DFT results

## the reaction O2* → 2 O* on Cu(111)
rev-vdW-DF2 results
stretched O–O distance of the dissociating bond in the transition state: 1.74 Å
abs(ν_imag) at the TS, rigid slab: 422 1/cm
q_ads(TS), net Bader charge: -1.23 e
zero-point vibrational energy correction to the forward reaction barrier: -0.03 eV

## gas-phase reaction AlH3(N(CH3)3) → AlH2(N(CH3)3) + H
optB88-vdW//PBE0-D3(BJ) results
remark: not checked against measurements
ΔH_rxn at 298 K: 362.1 kJ/mol

## BiPh3 adsorbed on hydroxylated α-Al2O3(0001), with 15.3 bridging OH per nm², coverage 0.73 per nm², intact
r²SCAN+rVV10 results
net QTAIM charge of the adsorbate: 0.01 e
ΔE_vac on adsorption: 0.04 eV

## clean Co(0001) surface, Cl atom (bonded to Hf, and to 2 Co of the surface; one of 2 alike) of intact adsorbed HfCl4, surface concentration Γ = 1.19 nm⁻²
PBEsol ΔSCF on r²SCAN+rVV10 geometries results
remark: not checked against measurements
Cl 2p3/2 CLS vs. Hf-bonded Cl in gas-phase HfCl4 (WF of the adsorbate-free surface added): -2.11 eV

## gas-phase reaction Ru(CO)3(tBu-dad) → Ru(CO)3 + tBu-dad, tBu-dad: 1,4-di-tert-butyl-1,4-diazabutadiene
a collision-limit estimate on r²SCAN-D4//PBE0-D3(BJ) results
remark: not checked against measurements; the program warned about an electronic state
log10 k_∞ (s⁻¹), upper bound, 200 °C: -10.1
log10 k_∞ (s⁻¹), upper bound, 300 °C: -4.6
log10 k_∞ (s⁻¹), upper bound, 400 °C: -0.8

## diamond cubic Si (Fd-3m), Bi on Si's site, net spin 0 μB at charge +1 and 1 μB at charge 0
HISS results
remark: depends on the cell's size; such values missed their lab check
reorganization energy in charge state +1, from the optimized geometry of charge state 0: 0.01 eV
Huang–Rhys factor in charge state +1, starting from the geometry of charge state 0: 0.29
ħΩ (charge +1, +1/0 configuration coordinate): 42 meV
reorganization energy in charge state 0, from the optimized geometry of charge state +1: 0.01 eV
Huang–Rhys factor in charge state 0, starting from the geometry of charge state +1: 0.27
ħΩ (charge 0, +1/0 configuration coordinate): 39 meV

## amorphous SiO2 with 4.1 OH/nm², (cyclopentadienyl)tris(dimethylamido)hafnium adsorbed on a full inhibitor layer of pivalic acid (bound by tBuCOOH + OH* → C5H9O2* + H2O; 2.8 per nm²), 1.45 nm² surface unit cell
transition-state theory on ωB97M-V//r²SCAN+rVV10 results
remark: not checked against measurements; one patch of a glass that a learned potential made; the slab has a lower form; with estimated vibrations
activation energy of non-dissociative desorption at 250 °C (Arrhenius): 0.96 eV
log10 of the molecular desorption rate constant in s⁻¹ at 150 °C: 7.7
log10 of the molecular desorption rate constant in s⁻¹ at 250 °C: 9.9
log10 of the molecular desorption rate constant in s⁻¹ at 350 °C: 11.4

## gaseous SiCl3(OiPr), name: trichloro(isopropoxy)silane
ωB97M-V//ωB97X-D3(BJ) results
contribution of oxygen 2p atomic orbitals to the molecular orbital that loses an electron on vertical ionization: 51 %
contribution of carbon 2p atomic orbitals to the molecular orbital that loses an electron on vertical ionization: 24 %
contribution of chlorine 3p atomic orbitals to the molecular orbital that loses an electron on vertical ionization: 18 %
RMS radius of the vertically ionized orbital: 1.9 Å

## adsorbed C2 on Ni(111)
RPBE//rev-vdW-DF2 results
remark: the same calculation in rev-vdW-DF2 missed its lab check
formation energy ΔE_f with respect to gaseous CH4 and H2: 4.27 eV

## XeF2 adsorbed on the clean p(2×2) Si0.5Ge0.5(100) surface with buckled dimers, coverage 0.82 per nm², reacted: split into Xe (unbound) and 2 × F (on Si), 2 Xe-F bonds opened
rev-vdW-DF2//r²SCAN+rVV10 results
remark: the same calculation in r2SCAN+rVV10 missed its lab check; one random arrangement of the alloy
adsorption energy of the reacted state relative to the gas-phase molecule (negative if exothermic): -7.36 eV

## clean Pt(111) surface, etch step NF3(g) → F (on 1 Pt) + NF2 (on 1 Pt) (NF3 breaking its N-F bond), surface unit cell of 1.07 nm²
transition-state theory on RPBE//r²SCAN+rVV10 results
remark: not checked against measurements; its electronic state is in doubt
log10 r (r in s⁻¹ per free site) from the gas phase at 1 Torr, 25 °C: -12.7
log10 r (r in s⁻¹ per free site) from the gas phase at 1 Torr, 250 °C: -6.4
log10 r (r in s⁻¹ per free site) from the gas phase at 1 Torr, 600 °C: -2.9

## β-Si3N4(0001) with NH2 and NH coverages of 6.0 and 6.0 nm⁻², band of the twist of NH2 bonded to Hf and Si (mixed with the wag of NH2 bonded to Hf and Si; the higher in wavenumber of 2 such; one mode per cell) at the reacting site after the step N-HfCl3* + NH3 → N-HfCl2(NH2)* + HCl (earlier: HfCl4 binds at N-H and loses Cl as HCl), 1.5 nm² supercell
r²SCAN+rVV10 results
remark: not checked against measurements; the product may have lower forms
out-of-plane IR intensity per cell: 21 km/mol

## single molybdenum vacancy in a freestanding 2H-MoS2 monolayer at a biaxial tensile strain of 4%
dielectric-dependent range-separated hybrid r²SCAN results
remark: such values missed their lab check
ε(+/0) − E_v: 0.10 eV
E_c − ε(+/0): 1.66 eV
(+1/0) charge transition level relative to the vacuum level: -6.26 eV
ε(0/−) − E_v: 1.06 eV
E_c − ε(0/−): 0.70 eV
(0/-1) charge transition level relative to the vacuum level: -5.31 eV

## gas-phase reaction MoO2Br2 + SiF(OSiH3)3 → MoO(OSi(OSiH3)3)Br2F, second reactant: a molecular model of a fluoride; surface modeled: silica
ωB97X-D3(BJ) results
remark: the new group bends back onto the metal, which a surface may not allow
Δ_rS(298 K, 1 bar): -205.6 J/(mol K)
ZPE contribution to the enthalpy of reaction: 5.5 kJ/mol

## dissociative electron attachment to gas-phase ZrCl(NH2)3 forming NH2⁻ and ZrCl(NH2)2
B2GP-PLYP-D3(BJ)//ωB97X-D3(BJ) results
remark: not checked against measurements
thermochemical threshold at 0 K: 3.63 eV

## TiN(001)/a-SiO2/TiN(001) MIM structure with 1.7 added oxygen atoms per nm², model's 9 Ti atoms bonded to five N in the electrode in a stack
PBEsol on r²SCAN geometries results
remark: atoms' shifts narrowly missed their lab check; one small model of the interface
average initial-state shift of the titanium 2p binding energy with respect to its mean value inside the electrode: 0.09 eV
minimum Ti 2p initial-state CLS with respect to the average line position in the electrode interior: -0.20 eV
maximum initial-state ΔE_B(Ti 2p) relative to the mean E_B inside the electrode: 0.20 eV

## C (Fd-3m), Si on C's site
DD-RSH-CAM results
d_NN(Si–C) at q = 0: 1.73 Å
silicon displacement from the lattice site in the 0 charge state: 0.00 Å

## gas-phase reaction CH2CCHC(CH2)OH → CH2CCHCCH + H2O
transition-state theory on ωB97M(2)//PBE0-D3(BJ) with Lindemann falloff results
remark: the same calculation in ωB97M-V missed its lab check on main-group rates
log10 of the rate coefficient in s⁻¹ at 300 °C with N2 as bath gas at 100 Pa: -14.0

## the reaction CH2CO* + O* → CHCO* + OH* on Mo(110)
optB88-vdW//rev-vdW-DF2 results
remark: the same calculation in rev-vdW-DF2 missed its lab check
E_a relative to separately adsorbed reactants: 1.62 eV

## gas-phase dissociative electron attachment e⁻ + Ni(C2Me2)(CO)2 → Ni(CO)2⁻ + MeC≡CMe, C2Me2: 2-butyne
PBE0-D3(BJ)//ωB97X-D3(BJ) results
remark: not checked against measurements; the double hybrid and the other functionals disagree
thermochemical threshold at 0 K: 0.94 eV

## reaction Ti(N(CH3)2)2Cl* → Ti(N(CH3)2)Cl* + N(CH3)2* on Si-terminated C49-TiSi2(021) (axes a < c < b)
harmonic transition-state theory on optB88-vdW//rev-vdW-DF2 results
remark: the same calculation in rev-vdW-DF2 missed its lab check on barriers
log10 k_f(200 °C) in s⁻¹: 12.0
log10 k_f(300 °C) in s⁻¹: 12.2
log10 k_f(400 °C) in s⁻¹: 12.3
log10 of the backward rate constant in site⁻¹ s⁻¹ at 300 °C and unit coverages: 7.9

## interstitial F in amorphous Ga-Zn oxide (Ga:Zn = 1:5), charge -1, as a fluoride ion, with F bonded to Ga at 1.99 Å, Zn at 2.05 Å, Zn at 2.27 Å
r²SCAN results
remark: a learned potential made the glass
highest defect-mode frequency in the harmonic, fixed-host approximation: 373 1/cm
QTAIM charge of that F atom: -0.80 e

## Si vacancy near the pseudomorphic Si0.75Ge0.25/Si(001) interface, depth 4.8 Å in Si0.75Ge0.25 from interface 1, 4 Si nearest neighbours
HSE06 results
remark: one site in one model; one charge is only metastable; the defect moves or rebonds away from this site; this method missed its lab check
vertical trap level above E_V of Si0.75Ge0.25, charge state +2 → +1: -0.03 eV
E_rel (q: +2 → +1, after the vertical transition): 0.15 eV
total mass-weighted displacement, +2/+1: 3.5 amu^½ Å

## Σ19 (116)[1-10] symmetric tilt grain boundary in bcc V
r²SCAN + Landauer transport results
remark: this method missed its lab check; may be that of a magnetically ordered state, which other functionals don't give; may not be converged; its magnetic state is unsure
RA of the spin-up channel alone: 3.12 fΩ m²
spin-down resistance-area product: 3.50 fΩ m²

## gaseous aluminium monochloride (AlCl), Cl atom (bonded to Al), in the isolated-molecule limit
r²SCAN on r²SCAN+rVV10 geometries results
Cl Bader charge (ground state): -0.83 e
final-state Bader charge of Cl, including the core-hole charge: -0.01 e

## a 2-atom Au cluster on TiN(111), with a full layer of NH in the places of the next N, lowest form found, unreacted with the surface
r²SCAN+rVV10 results
remark: this method missed its lab check; an idealized termination
energy gain per atom on clustering of isolated adatoms (positive if clustering is favourable): 0.32 eV
detachment energy of one atom to an isolated adatom: 0.63 eV
E_form per atom (vs. bulk metal): 1.79 eV
E_b/n relative to isolated gas-phase atoms (positive = bound): 2.03 eV

## gas-phase protolysis Rh(cod)Cp + HI → Rh(cod)I + CpH, cod: 1,5-cyclooctadiene
r²SCAN-D4//ωB97X-D3(BJ) results
remark: the same calculation in ωB97M-V missed its lab check on transition metals' reaction enthalpies
heat of reaction ΔH at 298 K: 50.5 kJ/mol

## amorphous phase of In-Ga-Zn-O with 1:1:4 cation stoichiometry, O atom (bonded to 2 Ga and 1 Zn; 3.18 Å from the defect) at an O vacancy holding two H (charge 0; as two H on metals; the missing O was bonded to 1 In and 3 Zn; nearest metals Zn at 1.9 Å, Zn at 2.1 Å, Zn at 2.3 Å, In at 2.6 Å and Zn at 3.1 Å)
r²SCAN results
remark: not checked against measurements; a learned potential made the glass; with the core hole its sign may differ
initial-state O 1s binding energy relative to the average for oxygen in the defect-free film: 0.16 eV
initial-state O 1s core-level binding energy shift relative to the same atom in the defect-free structure: 0.00 eV

## amorphous phase of In-Ga-Zn-O with 2:1:1 cation stoichiometry, O atom (bonded to 2 In, 1 Ga and 1 Zn at 1.96 to 2.18 Å), quenched sample no. 6, free of defects
r²SCAN results
remark: such values missed their lab check; a learned potential made the glass
NQCC C_Q for ¹⁷O: 1.60 MHz
electric field gradient asymmetry parameter: 0.74

## 8-formula-unit SrTiO3 perovskite supercell with 1 La substituted for Sr and 1 N for O, most favorable arrangement found, cell and ions relaxed, space group P1, referred to pseudo-cubic axes a ≤ b ≤ c
r²SCAN+rVV10 results
remark: not checked against measurements
unit-cell edge length a: 3.888 Å
unit cell parameter b: 3.890 Å
length of lattice vector c: 3.927 Å
cell volume divided by the number of formula units: 59.39 Å³
mean angle subtended at a shared anion by adjacent octahedral cations: 170.3 deg
maximum absolute deviation of the lattice angles α, β, γ from 90°: 0.1 deg

## clean Ru(0001) surface, full inhibitor layer of 1-hexene (bound by BuCHCH2 → C6H11* + ½ H2), 4.4 molecules per nm² in a 1.57 nm² surface cell
optB88-vdW//r²SCAN+rVV10 results
remark: r2SCAN+rVV10 missed its lab check on layers' densities and losses; the full layer's count is a toss-up
average reaction energy per molecule: -1.27 eV
reaction energy of putting back the most weakly held molecule: -1.23 eV

## amorphous HfO2 with 6.7 OH groups/nm², N atom (bonded to 2 C and Hf; one of 2 alike) of intact adsorbed Hf(NMe2)4, surface concentration Γ = 0.84 nm⁻²
HSE06 ΔSCF on r²SCAN+rVV10 geometries results
remark: its lab check passed, but had no case like this; one small patch, and a learned potential made the glass; at best metastable, as a reacted form is lower; a bond of the surface opens
E_B(N 1s) (adsorbate-free surface E_vac = 0, calibrated to one experimental line): 402.25 eV